We ran ωB97X-D3(BJ) on gaseous YCp2(SH) (name: bis(cyclopentadienyl)(sulfanyl)yttrium) and found that its q_Hirshfeld(Y) is 0.56 e, its net charge on each Cp ligand from Hirshfeld population analysis is -0.11 e and its Hirshfeld charge on the SH ligand is -0.33 e.